Task: estimate the GGA-PBEsol result for a single Ru adatom on Cu(111) with Mn in a quarter of its top layer (remark: not checked against measurements; a lower route may have been missed; functionals disagree on its spin; the added element's arrangement is assumed).
Answer: minimum activation energy for surface diffusion by hopping 0.527 eV

Q: What does r²SCAN give for an O atom (bonded to 2 In and 2 Zn; 2.90 Å from the defect) at an O vacancy holding one H (charge +1; as H on metal; the missing O was bonded to 2 In, 1 Ga and 1 Zn; nearest metals Ga at 2.0 Å, In at 2.3 Å, Zn at 2.3 Å, In at 2.4 Å and Zn at 3.3 Å) in InGaZnO4 with an amorphous structure (remark: such values missed their lab check; a learned potential made the glass)?
A: The C_Q(¹⁷O) is 2.35 MHz and the electric-field-gradient (EFG) asymmetry η is 0.88.

Q: What does r2SCAN+rVV10 on rescaled rev-vdW-DF2 geometries give for one silver atom incorporated at the ruthenium lattice site 0.2 Å below the ruthenium/silicon-terminated (110) surface of RuSi with the CsCl-type structure (remark: the same calculation in rev-vdW-DF2 missed its lab check on pure metals)?
A: The E_sub (Ag replacing Ru, solid Ag and Ru as references) is 1.36 eV.

Q: What does r2SCAN-D4/SMD//B3LYP-D4 with no outer waters give for the aqueous conversion of [VO(C6H7O7)(OH)(H2O)]⁺ (distorted octahedral, singlet, ligand bound by 1 alcohol O and 2 carboxyl O, protonated at carboxyl O ×3) to [VO(C6H7O7)(OH)(H2O)2]⁺ (octahedral, singlet, ligand bound by 1 alcohol O and 1 carboxyl O, protonated at carboxyl O ×3) (balanced by liquid water; ligand, in any protonation state: citrate) (remark: not checked against measurements)?
A: The Gibbs energy change under standard-state conditions at 25 °C is 4.0 kJ/mol.

Task: estimate the r²SCAN result for Fe on In's site with added H near the interface of amorphous Al2O3 on bixbyite In2O3(001) (3.7 Å into the bixbyite In2O3 from interface 1) (remark: one site in one model; not checked against measurements).
Answer: binding energy (positive if bound) relative to interstitial H 7.3 Å into the bixbyite In2O3 (Fermi level at the VBM of bixbyite In2O3) -0.41 eV, binding energy (positive if bound) relative to interstitial H 7.3 Å into the bixbyite In2O3 (Fermi level at mid-gap of bixbyite In2O3) 0.07 eV and binding energy (positive if bound) relative to interstitial H 7.3 Å into the bixbyite In2O3 (Fermi level at the CBM of bixbyite In2O3) 0.07 eV

Q: What does rev-vdW-DF2//r2SCAN+rVV10 give for the reaction [C4H9O3P]H* + MoO2Cl2 → [C4H9O3P]MoOCl2(OH)* at a full inhibitor layer of butylphosphonic acid (bound by BuPO3H2 + OH* → PC4H10O3* + H2O; 5.4 per nm²) on amorphous Al2O3 film surface with an areal OH density of 7.2/nm² (supercell area of 1.11 nm²) (remark: not checked against measurements; an unconfirmed saddle; one patch of a glass that a learned potential made; the reference layer relaxed to a lower form; the slab has a lower form)?
A: The apparent activation energy relative to the separated reactants is 0.96 eV and the activation barrier from the adsorbed state is 1.27 eV.

Q: What does rev-vdW-DF2 give for Cl substituting for Co at the coincidence interface of Si-terminated CoSi2(111) with two sheets of graphene (one solute atom in 1.10 nm², cells matched 3:7 at the surfaces, in-plane twist 10.9°, graphene strains 0.1% and 0.1%) (remark: not checked against measurements; an idealized interface, with no sites tried inside the graphene; the solute relaxes over 1 Å off that site)?
A: The E_seg at the most stable segregation site, relative to a substitutional site in bulk CoSi2 (negative if bound) is -2.88 eV.

Task: estimate the rev-vdW-DF2 result for the elementary step hfac* + NH3* → H(hfac)* + NH2* over Ru(0001) (Hhfac: hexafluoroacetylacetone (enol), hfac: hexafluoroacetylacetonate) (remark: not checked against measurements).
Answer: ΔE_r (each adsorbed species calculated separately) 0.29 eV

Task: estimate the optB88-vdW//rev-vdW-DF2 result for a (103) slab of tetragonal ZrAl3 (I4/mmm, tetragonal) (outer planes as cut: Al/Zr/Al/Al at depths of 0.0/0.5/0.8/1.2 Å, axes: 4.0 × 4.0 × 17.3 Å) (remark: not checked against measurements).
Answer: surface energy (at mid-range chemical potentials) 1.9 J/m2

Task: estimate the harmonic transition-state theory on r2SCAN+rVV10//rev-vdW-DF2 result for the surface step Al(C2H5)2* + TaF5* → Al(C2H5)2F* + TaF4* on the aluminum-terminated (110) face of Al3Ta (remark: the same calculation in rev-vdW-DF2 missed its lab check on barriers).
Answer: log10 of the site-normalized forward rate constant in s⁻¹ at unit coverages, 200 °C 12.8, log10 of the site-normalized forward rate constant in s⁻¹ at unit coverages, 300 °C 12.6, log10 of the site-normalized forward rate constant in s⁻¹ at unit coverages, 400 °C 12.5 and common logarithm of the rate constant of the back reaction in s⁻¹ per site, at 300 °C and unit coverages 5.6

Task: estimate the rev-vdW-DF2 result for the reaction Hf(Cp)* → Hf* + (Cp)* on Hf/N-terminated HfN(100) (remark: this method puts whole depositions too far uphill; the program warned about an electronic state).
Answer: ΔE_r (each adsorbed species calculated separately) 1.09 eV

Task: estimate the ωB97X-D3(BJ) result for gaseous RuI(CO)3⁺ (singlet, cation of: tricarbonyliodoruthenium).
Answer: net Hirshfeld charge on the Ru atom 0.48 e, net Hirshfeld charge on the I atom 0.06 e and q_Hirshfeld per CO ligand 0.15 e

Q: What does ωB97M-V//r2SCAN+rVV10 give for SiH4 on unpassivated AlN(10-10) (not dissociated, surface concentration 1.08E14 cm-2) (remark: not checked against measurements; at best metastable, as a reacted form is lower in r2SCAN+rVV10)?
A: The adsorption energy, defined as E(adsorbate/surface) − E(surface) − E(free adsorbate) is -0.60 eV.

Q: What does PBEsol on r2SCAN+rVV10 geometries give for a substrate-free ultrathin film of anatase-type TiO2 (parent space group I41/amd, (110) orientation, 12 cation layers) (H2O coverage of 1 per 25 Å² on each side) (remark: not checked against measurements; these methods wrongly put other TiO2 phases below rutile)?
A: The relative energy (bulk P42/mnm rutile plus free H2O at 0 K taken as zero) is 11.0 meV per cation and the E_bulk(parent crystal) − E_bulk(rutile, P42/mnm) is -63.4 meV per cation.

Q: What does HSE give for the H–N complex (H_i–N_C) in 4H-SiC (at a cubic (k) C lattice site, total spin moment 0 μB in the +2 charge state and 1 μB in the +1 charge state) (remark: a lower electronic state was found; it has rearranged away from the named sites; one charge is never the lowest (negative U); the pair isn't bound at some charges; one vibration describes it poorly; such barriers missed their lab check, and real ones can be far lower)?
A: The classical hole capture barrier at charge +1 from the configuration coordinate diagram is 0.15 eV.

Q: What does PBEsol + Kubo-Greenwood give for randomly placed interstitial C atoms in cubic NiSi2 (Fm-3m, cubic) (12.1 defects per 100 lattice sites, static lattice, directionally averaged) (remark: not checked against measurements; the lattice partly rebuilt itself on relaxing; a cell changed shape, which a film might not allow)?
A: The residual electrical resistivity is 230 μΩ·cm and the residual resistivity per unit defect concentration is 19 μΩ cm per % of sites.

Task: estimate the HSE06//r2SCAN+rVV10 result for the reaction OH(surface) + 1/2 Br2(g) → Br(surface) + 1/2 O2(g) + 1/2 H2(g) on hydroxylated bixbyite In2O3(111) (3.4 bridging OH nm⁻²) after exchange of 3.4 OH nm⁻² for Br (cell area 1.78 nm²) (remark: not checked against measurements).
Answer: average reaction energy from zero to this coverage 1.22 eV

Q: What does r2SCAN+rVV10 give for monoclinic ZrO2 (P21/c) alloyed with Ca and Mo at 3.12% and 3.12% of the metal sites, respectively (fully relaxed Zr30CaMoO64 supercell, one special quasi-random structure) (remark: not checked against measurements)?
A: The B_H is 158 GPa and the VRH shear modulus is 90 GPa.

Q: What does rev-vdW-DF2//r2SCAN+rVV10 give for the reaction O-H* + AlCl3 → O-AlCl2* + HCl on amorphous SiO2 with 4.1 OH per nm² (1.45 nm² cell) (remark: r2SCAN+rVV10 missed its lab check on barriers; one patch of a glass that a learned potential made; the adsorbed and transition states count from slightly different forms of the surface; the slab has a lower form)?
A: The activation barrier from the adsorbed state is 0.69 eV.

Q: What does PBE0-D3(BJ)//ωB97X-D3(BJ) give for the gas-phase dissociative ionization e⁻ + HNsBu2 → NsBu2 + H⁺ + 2 e⁻ (parent molecule: di-sec-butylamine)?
A: The thermochemical threshold E_th(0 K) is 17.39 eV.

Q: What does PBEsol ΔSCF on HSE06+D3(BJ) geometries give for an O atom (bonded to 2 Si at 1.63 to 1.64 Å with an angle of 118°; 1.8 Å into the amorphous SiO2 from the interface) in a stack of amorphous SiO2/monolayer MoS2 stack (remark: atoms' shifts narrowly missed their lab check; one small model of the interface)?
A: The O 1s CLS vs. mean BE inside a-SiO2 is -0.30 eV, the O 1s BE shift due to initial-state effects, relative to the average BE inside the a-SiO2 layer is -0.03 eV and the screening contribution to the O 1s binding energy shift relative to the average in the amorphous SiO2 interior is -0.27 eV.

Task: estimate the HSE06 ΔSCF on r2SCAN+rVV10 geometries result for an O atom (in O2S; bonded to S) of reacted SO2 (inserted into a surface Si-Si bond) on 2×1-reconstructed Si(100) slab with both atoms of every dimer singly Cl-terminated (0.85 nm⁻² coverage) (remark: its lab check passed, but had no case like this; other products may be lower).
Answer: O 1s binding energy (referenced to the vacuum level of the adsorbate-free surface, calibrated to one measured line) 536.30 eV

Q: What does ωB97M-V/C-PCM//B3LYP-D4 give for Si–O bond cleavage in SiF3-OSi(OH)3 (a cluster model of SiO2) by F⁻ in aqueous solution (associative attack at 1 molar etchant, with 3 more water molecules included explicitly) (remark: this method missed its lab check; no saddle was found, so a constrained structure stands in for it; in ωB97M-V/SMD it lies below a neighboring minimum, so is no barrier from that side)?
A: The free energy of the Si–F bond-forming transition state TS1 relative to the isolated reactants at 25 °C is 6.2 kJ/mol.

Task: estimate the TASK on r2SCAN geometries result for Si3Ge (P-4m2) with C on 2.08% of the Si sites (7.5×10²⁰ cm⁻³) (ordered alloy, periodic array of neutral dopants, site beside 4 Si, at the undoped r2SCAN lattice, site symmetry -42m, no spin-orbit coupling) (remark: not checked against measurements; another form is close in energy, and other methods may prefer it).
Answer: rms electron–impurity matrix element times supercell volume at momentum transfer 0.57 Å⁻¹, 0.21 eV from the band edge 67 eV Å³